HfTi₃O₈ (space group C2/m), +1% biaxial strain in the (100) plane / DFT-PBEsol / longest Ti–neighbour distance in the first coordination sphere: 2.011 angstrom / strain along the (100) plane normal: -1.288 %